DFT results

formula  symmetry  case  theory  remark  result
Cu2MgSiSe2S2  C2  bands: hse06, direction: fastest, kelvin: 300, field: 100, length: 50, height: 0.62  ensemble Monte Carlo (on r2SCAN's valleys corrected by HSE06, with an input set by hand)  with an input chosen by hand  maximum electron drift velocity 1.63 10⁷ cm/s; electric field to reach 90% of the maximum electron drift velocity 36 kV/cm; field E_peak of maximum electron drift velocity 52 kV/cm; relative decrease in electron velocity between the peak-velocity field and twice that field 29 %; electron drift velocity vd at E = 100 kV/cm 1.19 10⁷ cm/s; average electron energy at 100 kV/cm 0.449 eV
NaCu3TiSe4  P-43m  -  ensemble Monte Carlo (on r2SCAN's valleys corrected by HSE06)  -  maximum electron drift velocity 0.24 10⁷ cm/s; electric field to reach 90% of the maximum electron drift velocity 260 kV/cm; longitudinal electron mobility (∥ E, Monte Carlo) 15 cm2/V·s; average electron energy at 100 kV/cm 0.051 eV; transient electron drift velocity averaged over the initial 50 nm at 100 kV/cm 0.12 10⁷ cm/s; electron drift velocity vd at E = 100 kV/cm 0.12 10⁷ cm/s
CdAs2  I4122  bands: hse06, direction: fastest, kelvin: 300, field: 100, length: 50, mass: 0.24  ensemble Monte Carlo (on r2SCAN's valleys corrected by HSE06, with an input set by hand)  with an input chosen by hand  maximum electron drift velocity 0.44 10⁷ cm/s; electric field to reach 90% of the maximum electron drift velocity 32 kV/cm; field E_peak of maximum electron drift velocity 47 kV/cm; relative decrease in electron velocity between the peak-velocity field and twice that field 27 %; electron drift velocity vd at E = 100 kV/cm 0.31 10⁷ cm/s; average electron energy at 100 kV/cm 0.443 eV
MgHfN2  I41/amd  bands: hse06, direction: fastest, kelvin: 300, field: 300, length: 50, mass: 0.228  ensemble Monte Carlo (on r2SCAN's valleys corrected by HSE06, with an input set by hand)  with an input chosen by hand  maximum electron drift velocity 2.47 10⁷ cm/s; electric field to reach 90% of the maximum electron drift velocity 220 kV/cm; field E_peak of maximum electron drift velocity 330 kV/cm; relative decrease in electron velocity between the peak-velocity field and twice that field 25 %; electron drift velocity vd at E = 300 kV/cm 2.45 10⁷ cm/s; average electron energy at 300 kV/cm 0.237 eV